compound	space group	method	remark	mixing energy relative to BN and AlN in the P-6m2 structure [meV per atom]
AlB5N6	P-62m	r2SCAN+rVV10	doubtful: the cell and its end members may not have kept one structure	163.1